How well do first-principles methods describe Li2PbSiS4 (I-42m)?

Band gap. Experiment gives 2.51 eV (tetragonal). Calculations give 2.65 eV with r2SCAN+rVV10, 2.65 eV with r²SCAN, 2.50 eV with an optimally tuned hybrid with spin-orbit coupling, 2.53 eV with DD-r2SCANH with spin-orbit coupling and 3.05 eV with HSE06.